Computed values

[hybrid DFT (HSE06)] Sn3Ge4 [P-1], Sb substituting for Sn (site 3 of 3), 1 in 12 (remark: doubtful: it includes the strain energy of another functional's geometry): substitution energy = 0.64 eV
[hybrid DFT (HSE06)] Ba2 Ga1 Pt1 [#160]: density of states within about 0.4 eV of the Fermi level = 0.761 states/eV per atom
[DFT (r2SCAN)] Cr1 V7 [#139]: lattice constant a = 4.182 Å, lattice constant c = 11.87 Å, density = 6.535 g/cm³, mean distance to the nearest neighbour = 2.552 Å, shortest distance between two atoms = 2.545 Å
[SG4] F1 La1 O4 Te1 [#12], (110) surface plane, 11.8 Å slab: electron affinity = 5.22 eV
[hybrid DFT (HSE06)] H2 S1 Se1 Y2 [#164], (11-20) surface plane, 9.4 Å slab: calculated smallest direct gap = 2.828 eV
[PET-MAD-S 1.6 (machine-learned potential)] B2 PdCu [Pm-3m], Pb substituting for Pd, 1 in 16: substitution energy = 0.56 eV
[DFT-PBEsol] Al2 Ca3 Ge4 [#12], (110) surface plane, 3.8 Å slab: surface energy = 0.96 J/m2
[hybrid DFT (HSE06)] C8 Si5 W3 [#8], neutral W vacancy defect (v(W)) (site 3 of 3), 32-atom supercell, referenced to the pure elements (remark: doubtful: it includes the strain energy of another functional's geometry): formation energy = 1.44 eV
[DFT-PBEsol] La2 Pt6 Zn1 [#164], (0001) surface plane, 18.2 Å slab: calculated band gap = 0.00 eV
[HSE06+D3(BJ)] Mo4S2Se5Te [Pm], neutral Te-on-Mo antisite (next to 2 S, 3 Se and 1 Te), 24-atom cell, from the pure elements (remark: doubtful: it includes the strain energy of another functional's geometry): formation energy = 5.18 eV
[hybrid DFT (HSE06)] Cd3 Mg2 S3 Te2 [#160], (11-20) surface plane, 6.4 Å slab: mean distance to the nearest neighbour = 2.518 Å, distance between the film's outermost nuclei = 5.114 Å, shortest distance between two atoms = 2.360 Å
[DFT-PBEsol] Au3Ag8, (100) film, about 9 Å thick ({510} on the underlying cubic axes), with Cu for the outermost Ag: density of states within about 0.2 eV of the Fermi level = 0.276 states/eV per atom